Task: estimate the HISS result for the (010) surface of IrPTe (Pca21) (18.2 Å film).
Answer: ionization energy 5.6 eV

Q: What does r2SCAN meta-GGA give for the (10-10) surface of Pb4S2SeTe (R-3m) (6.2 Å film)?
A: The ionization energy is 4.7 eV.

Task: estimate the r2SCAN meta-GGA result for a CuInO3(11-20) slab (R3m, No. 160) (5.1 Å film).
Answer: ionization energy 5.9 eV

Q: What does PBEsol+D3(BJ) give for a cubic Mg2Ge(111) slab (14.7 Å film)?
A: The ionization energy is 3.3 eV.

Task: estimate the HISS result for an In2HfCl2Br4(001) slab (C2/m, No. 12) (11.9 Å film).
Answer: ionization energy 7.3 eV

Q: What does DFT-LDA give for a Zr2N2O(010) slab (C2/m, No. 12) (8.5 Å film)?
A: The ionization energy is 5.0 eV.

Q: What does MGGAC give for the (100) surface of FeHgO (C2/m) (4.3 Å film) (remark: doubtful)?
A: The ionization energy is 4.7 eV.

Task: estimate the r2SCAN meta-GGA result for the (001) surface of Cs2HgF4 (I4/mmm) (21.4 Å film).
Answer: ionization energy 5.2 eV

Task: estimate the TASK result for the (100) surface of RbKSb2S4 (C2) (11.4 Å film).
Answer: ionization energy 4.9 eV

Q: What does GGA-PBEsol give for a 2D slab of Mo4S5Se2Te (remark: doubtful)?
A: The ionization energy is 5.3 eV.

Q: What does N12 give for a 2D slab of In4Se3S (Pm, No. 6) (2 layers) (remark: doubtful)?
A: The ionization energy is 5.6 eV.

Q: What does TM give for a (100)-oriented film of Mg2TaN3 (about 10 Å thick ({11-20} on the underlying hexagonal axes), with Ca for the outermost Mg)?
A: The ionization energy is 3.0 eV.